Sr-doped polar orthorhombic HfO<sub>2</sub> (Pca2₁) with Sr on 6.25% of cation sites and charge-compensating vacancies on 3.12% of O sites, zero external stress, random alloy modelled by one Hf<sub>30</sub>Sr<sub>2</sub>O<sub>62</sub> SQS by r2SCAN+rVV10 -> density 10.067 g/cm³, effective polar phonon frequency 300 cm-1
solid Mo(C5H15N2Si)(NtBu)2Br (C5H15N2Si has SMILES CN(C)[N-][Si](C)(C)C), hypothetical molecular crystal isostructural with the W analogue, space group P21/c, 4 f.u. per primitive cell, ordered approximation to a disordered crystal by rev-vdW-DF2 -> density 1.404 g/cm³, lattice constant along the unique axis 10.228 Å
wurtzite AlN co-doped with Mg (8.33% of cation sites) and Hf (8.33% of cation sites), (0001)-oriented film at +1% biaxial strain, single Al<sub>40</sub>Mg<sub>4</sub>Hf<sub>4</sub>N<sub>48</sub> special quasirandom structure by r2SCAN+rVV10 -> density 4.025 g/cm³, effective polar phonon frequency (perpendicular to c) 630 cm-1, effective polar phonon frequency (along c) 537 cm-1
NiAl (Pm-3m), randomly placed interstitial N atoms, 6.1 per 100 lattice sites by DFT-PBEsol -> density 5.93 g/cm³, volume change from the perfect crystal with as many sites (uncertain by 0.5 points or more) 4.7 %
t-phase ZrO<sub>2</sub> (P42/nmc) with 6.25% Al (cation-site basis) and 1.56% compensating O vacancies (O-site basis), zero external stress, random alloy modelled by one Zr<sub>30</sub>Al<sub>2</sub>O<sub>63</sub> SQS by r2SCAN+rVV10 -> density 5.921 g/cm³, effective polar phonon frequency 225 cm-1
O-doped wurtzite AlN with O on 6.25% of anion sites and charge-compensating vacancies on 2.08% of cation sites, epitaxial (0001) film, in-plane biaxial strain of -2%, Al<sub>47</sub>N<sub>45</sub>O<sub>3</sub> supercell by r2SCAN+rVV10 -> density 3.351 g/cm³, effective polar phonon frequency (perpendicular to c) 710 cm-1, effective polar phonon frequency (along c) 633 cm-1
Co-substituted m-phase HfO<sub>2</sub> (P21/c) with a Co cation fraction of 6.25% and a compensating O-vacancy fraction of 3.12%, zero external stress, random alloy modelled by one Hf<sub>30</sub>Co<sub>2</sub>O<sub>62</sub> SQS by r2SCAN+rVV10 -> density 9.817 g/cm³, effective polar phonon frequency 345 cm-1
t-phase ZrO<sub>2</sub> (P42/nmc) with 6.25% Gd (cation-site basis) and 1.56% compensating O vacancies (O-site basis), on a (001) polar-phase template at -1% epitaxial strain, in its own energetically favored orientation, one Zr<sub>30</sub>Gd<sub>2</sub>O<sub>63</sub> quasirandom configuration by r2SCAN+rVV10 -> density 6.251 g/cm³, effective polar phonon frequency 231 cm-1